First-principles data

| compound | system | method | remark | trap energy ET − EV for the +1/0 transition, with respect to the a-InGaZnO4 valence band [eV] |
|---|---|---|---|---|
| an O vacancy with added NH near the interface of amorphous SiO2 on amorphous InGaZnO4 (model 2) | 1.2 Å into the amorphous InGaZnO4 from interface 1 | HSE06 hybrid DFT | one site in one model; the glass itself may hold the carrier; this method missed its lab check | 0.46 |